DFT results

[HSE06 on r2SCAN geometries] low-density non-crystalline InGaZnO4 (mass density 4.75 g/cm³), O atom (neighbours Ga at 1.96 Å (which has 4 O), Ga at 1.97 Å (4 O), Zn at 2.07 Å (3 O), Zn at 2.07 Å (4 O); 1.94 Å from the defect) at an O vacancy holding one H (charge +1; as H on metal; the missing O was bonded to 1 In, 1 Ga and 1 Zn; nearest metals Zn at 1.8 Å, Ga at 2.2 Å, In at 2.2 Å, Ga at 3.2 Å and Zn at 3.7 Å) (remark: such values missed their lab check; a learned potential made the glass): ¹⁷O QCC (C_Q) = -1.93 MHz, EFG asymmetry parameter η = 0.56
[PBEsol ΔSCF on r2SCAN+rVV10 geometries] SiO2 (amorphous, 4.1 surface F per nm²), O atom (in C4H12HfO4; bonded to C and Hf, and to Si of the surface) of reacted Hf(OMe)4 (split into C3H9HfO3 (on O) and CH3O (on Si)), coverage 0.69 per nm² (remark: its lab check passed, but had no case like this; one small patch, and a learned potential made the glass; the surface is metastable, as it has a lower form; other products may be lower): E_B(O 1s) (adsorbate-free surface E_vac = 0, calibrated to one experimental line) = 538.87 eV, binding energy offset of the oxygen 1s photoemission peak from the substrate's own peak = 0.09 eV
[r2SCAN on HSE06 geometries] monoclinic HfO2 (space group P21/c), Ta on Hf's site, charge -1, spin 1, about C1 symmetry, nucleus: Hf with 7 O at 2.06 to 2.24 Å, 4.04 Å from the atom with the most spin (remark: hardly checked against measurements for such a metal; the isotropic part lacks core polarization): isotropic component of the ¹⁷⁷Hf hyperfine tensor = 3.56 MHz, ¹⁷⁷Hf anisotropic hyperfine parameter b (A∥ = a + 2b) = 0.32 MHz
[HSE06 ΔSCF on r2SCAN+rVV10 geometries] (2×1)-reconstructed Si(100) surface with each dimer atom capped by one F, O atom (bonded to Mo) of intact adsorbed MoO2Cl2, coverage 0.85 per nm² (remark: not checked against measurements; a bond of the surface opens; less sure, as electrons probably drifted into a level that the hole pulls down): ΔE_B(O 1s) relative to Mo-bonded O in MoO2Cl2 gas = -1.31 eV
[rev-vdW-DF2] cyclo[C(CHC)CCHCHCH] adsorbed on Ru(0001): q_ads (Bader) = -1.06 e, ΔΦ upon adsorption (1 adsorbate per 1.02 nm²) = -0.70 eV, ω_max of the adsorbate (harmonic) = 3092 cm⁻¹
[ωB97M-V//r2SCAN+rVV10] hydroxylated monoclinic ZrO2(-111) facet bearing 4.5 bridging OH groups per square nanometer, reaction Hf(NMe2)4 → Hf(NMe2)3* + NMe2* (Hf(NMe2)4 = tetrakis(dimethylamido)hafnium), 1.33 nm² cell (remark: not checked against measurements): reaction energy before product desorption, relative to the separated reactants = -2.70 eV
[rev-vdW-DF2] *CH3C(CH)CH2 → *CH3C(CH)CH + *H over Mo(321) (remark: this method missed its lab check): E_a from the adsorbed reactant = 0.43 eV
[PBE0-D3(BJ) on r2SCAN+rVV10 geometries] amorphous SiO2 containing one OH for every six silicon atoms (simulated as Si36O75H6), one Ar atom, at one cell's lowest site, centred 3.49 Å from the nearest atom of the undisturbed glass, closest contact Ar to O 3.49 Å (remark: not checked against measurements; the glass is a bond-switching model): binding energy of the dissolved species in the host (free gas as zero, negative if bound) = -0.26 eV
[r²SCAN] Ga-site-doped InGaZnO4 (R3m, Ti/(Ti + Ga) = 4 at.%, N_Ti = 4.9×10²⁰ cm⁻³), crystal with Ga and Zn in separate layers, periodic array of neutral dopants, at the undoped r2SCAN lattice (remark: not checked against measurements): mean stress-free linear lattice strain = 0.112 %, Δc/c upon cell relaxation = 0.092 %, relative change in lattice parameter perpendicular to c at zero stress = 0.121 %, relative change in lattice parameter per unit dopant concentration = 2.27 Å^3, calculated strain-only band gap change ΔE_g on doping = -0.012 eV